F-43m GaAs(110) on P4mm BaTiO3(110) was studied in r2SCAN+rVV10, where its W_sep equals 1.17 J m⁻², its shortest interatomic distance across the interface equals 1.95 angstrom and its interface dipole (ID) equals 1.60 eV.

Within r2SCAN+rVV10 with HSE06 band edges, BaCl2(001) [Pnma] covered by MoTe2(0001) [P6_3/mmc] is found to have a band offset VBM(MoTe2) − VBM(BaCl2) of 2.09 eV and a band offset CBM(MoTe2) − CBM(BaCl2) of -2.95 eV.

the MgSe–MgS heterointerface, strained to Zn0.6875Cd0.3125Se (001) was studied in HSE06 with spin–orbit coupling, where its band offset CBM(MgS) − CBM(MgSe) equals 0.130 eV, its band offset VBM(MgSe) − VBM(MgS) equals 0.686 eV, its calculated band gap of MgSe equals 3.54 eV and its calculated band gap of MgS equals 4.36 eV.

Within r2SCAN+rVV10, the In(001) [I4/mmm]/NbN(10-10) [P-6m2] interface is found to have a W_sep of 1.21 J m⁻², a shortest interatomic distance across the interface of 2.34 angstrom and a contact potential difference Φ(In) − Φ(NbN) of -1.56 eV.

the ScB12(111) [Fm-3m]/Ga2O3(0001) [R-3c] interface was studied in r2SCAN+rVV10, where its shortest interatomic distance across the interface equals 1.49 angstrom and its interface dipole (ID) equals 0.747 eV.

Al5C3N(0001) [P6_3/mmc] covered by SnS2(0001) [P-3m1] was studied in r2SCAN+rVV10 with HSE06 band edges, where its band offset VBM(SnS2) − VBM(Al5C3N) equals -1.26 eV and its band offset CBM(SnS2) − CBM(Al5C3N) equals -1.27 eV.

Within r2SCAN+rVV10 with HSE06 band edges, Ta3Al2C(110) [P4_132] on top of RbLuS2(0001) [R-3m] (remark: this method failed a lab check: a barrier's change between two metals on one substrate) is found to have a Schottky barrier height for electrons of 2.97 eV and a Schottky barrier height for holes of 0.266 eV.

Within a dielectric-dependent hybrid with spin–orbit coupling, the LaAl0.5Lu0.5O3–Ba0.5Sr0.5Zr0.75Sn0.25O3 heterointerface, strained to SrHf0.75Ti0.25O3 (001) is found to have a band offset VBM(LaAl0.5Lu0.5O3) − VBM(Ba0.5Sr0.5Zr0.75Sn0.25O3) of 0.889 eV, a calculated band gap of LaAl0.5Lu0.5O3 of 6.42 eV and a calculated band gap of Ba0.5Sr0.5Zr0.75Sn0.25O3 of 6.15 eV.